Computed values

According to PBE0-D3(BJ)//ωB97X-D3(BJ), the gas-phase dissociative ionization e⁻ + SiMe2(nBu) → SiMe(nBu)⁺ + CH3 + 2 e⁻ (remark: not checked against measurements) has a thermochemical threshold Eth(0 K) of 9.70 eV. At the HSE06 level, the V(O)-V(O) associate in alpha-quartz SiO2 [P3221, #154] (charge +1, spin 1/2, about C1 symmetry, nucleus: Si with 3 O at 1.62 to 1.64 Å and 1 Si at 2.41 Å, 2.41 Å from the atom with the most spin) (remark: this charge is never the stable one; the isotropic part lacks core polarization) shows a smallest-magnitude principal value of the ²⁹Si hyperfine tensor of -271 MHz, a middle principal silicon-29 HFC value by magnitude of -273 MHz and a ²⁹Si HF tensor principal value Aii (largest in magnitude) of -313 MHz. At the HSE06 on r2SCAN+rVV10 geometries level, polar orthorhombic (Pca21) ZrO2 with Ti on 6.25% of the cation sites ((001) film at 0% biaxial strain, one quasi-random Zr30Ti2O64 cell, uniform polarization reversal with oxygen crossing the cation planes, through Pbcm) (remark: not checked against measurements) shows a barrier height for polarization switching of 155.6 meV per formula unit. According to PBEsol, PbHfO3 in its perovskite form (stress-free, space group R3c, pseudocubic axes a ≤ b ≤ c) (remark: not checked against measurements) has a mean Hf polar displacement along the a axis of 0.100 Å, a mean polar displacement Δ_Hf along b of 0.100 Å and an average Hf polar off-centering along c of 0.100 Å. According to transition-state theory on PBEsol with r2SCAN+rVV10's prefactor, a single Cu adatom on a 1-ML pseudomorphic Au overlayer on W(110) (remark: not checked against measurements; the added element's arrangement is assumed; the prefactor is assumed, and may be tenfold off) has an adatom-surface atom exchange rate per path at 25 °C of 0.021 s⁻¹, an adatom-surface atom exchange rate per path at 100 °C of 14 s⁻¹, an adatom-surface atom exchange rate per path at 250 °C of 22000 s⁻¹ and an adatom-surface atom exchange rate per path at 400 °C of 1.3e+06 s⁻¹. At the LAK on r2SCAN geometries level, an O atom (bonded to 3 In at 2.04 to 2.12 Å) in amorphous In-Ga-Zn oxide (In:Ga:Zn = 3:1:2) (defect-free, quenched sample 5) (remark: such values missed their lab check; a learned potential made the glass) shows a C_Q(¹⁷O) of 3.32 MHz. At the rev-vdW-DF2 on r2SCAN+rVV10 geometries level, the reaction Si-O + H2O → Si-OH + H-O of one molecule with one Si-O bond in organosilicate glass (SiCOH) with one methyl group to each Si (modelled as Si22C22O33H66) (at one 1.63 Å bond picked as typical, with the attacked Si bonded to 3 O and 1 C, and the leaving O to 2 Si at an angle of 130° to the bond) (remark: not checked against measurements; the glass is a bond-switching model) shows an energy of the pre-reaction complex relative to the gas-phase molecule and the bare glass of -0.38 eV. According to r2SCAN on r2SCAN+rVV10 geometries, a C atom (bonded to 3 H and O) of intact adsorbed MeOH on adsorbate-free Co (0001) facet (coverage 1.19 per nm²) has a Bader charge on C in the ground state of 0.46 e, a Bader atomic charge q(C) in the core-hole final state, hole charge counted of -0.65 e and an adsorbate Bader electron gain in the core-hole state (overstates charge transfer) of 0.40. According to PBE0-D3(BJ), the gas-phase reaction InCl(NMe2)2 → InCl(NMe2) + NMe2 (remark: a structure keeps a stray imaginary mode) has a d(In-N) to the leaving ligand in the reactant of 1.996 Å, a sum of Wiberg-Mayer bond orders to the leaving ligand of 0.91, an inverse compliance constant of the breaking bond of 315 N/m, a q_Bader(leaving ligand) in the reactant of -0.49 e and a non-ZPE-corrected dissociation energy to fragments in their unrelaxed geometries of 229 kJ mol⁻¹. According to r2SCAN+rVV10//rev-vdW-DF2, the reaction 2 Ru(dmbd)(CO)3(g) + 3 SiHCl3(g) → Ru2Si3(s) + 6 C2H2(g) + 6 CO(g) + H2(g) + 9 HCl(g) (dmbd: 2,3-dimethylbutadiene) (remark: this method missed its lab check, putting depositions too far uphill) has a ΔE_elec of reaction of 26.52 eV, a free energy of reaction, ΔGr, at 200 °C and a partial pressure of 1 bar for each gas of 13.07 eV, a free energy of reaction, ΔGr, at 300 °C and a partial pressure of 1 bar for each gas of 10.63 eV and a free energy of reaction, ΔGr, at 400 °C and a partial pressure of 1 bar for each gas of 8.19 eV. At the r²SCAN level, an O atom (neighbours Ga at 1.89 Å (which has 5 O), Ga at 2.07 Å (5 O), In at 2.09 Å (5 O), In at 2.22 Å (6 O); 3.97 Å from the defect) at an O vacancy (charge +2; the missing O was bonded to 2 In and 1 Ga; nearest metals Ga at 2.1 Å, In at 2.4 Å, In at 2.7 Å, Ga at 3.0 Å and Ga at 3.4 Å) in a-InGaO (In:Ga = 1:2) (remark: such values missed their lab check; a learned potential made the glass) shows a C_Q(¹⁷O) of 1.92 MHz and an EFG tensor asymmetry of 0.51. At the transition-state theory on HSE06-D3(BJ)//r2SCAN+rVV10 level, the reaction Te (adatom) + Si (top layer) → Te (top layer) + Si (adatom) (an adatom's exchange into the top layer) on clean Si(001)-2×1, strained by −1.5% in its plane (2.29 nm² cell) (remark: not checked against measurements) shows a log10 of k in 1/s for the activated step at a temperature of 400 °C of -1.8, a log10 of k in 1/s for the activated step at a temperature of 600 °C of 1.6, a log10 of k in 1/s for the activated step at a temperature of 800 °C of 3.7 and a log10 of k in 1/s for the activated step at a temperature of 1000 °C of 5.2.